DFT results

SiHCl3* → SiHCl2* + Cl* on I-precovered, Si-terminated NbSi2(10-12) (5.2 I/nm²), supercell area of 1.53 nm² by harmonic transition-state theory on rev-vdW-DF2 (remark: this method missed its lab check on clean surfaces' barriers; the surface itself rearranges) -> log10 k_fwd (s⁻¹) at 200 °C -4.9, log10 k_fwd (s⁻¹) at 300 °C -2.0, log10 k_fwd (s⁻¹) at 400 °C 0.0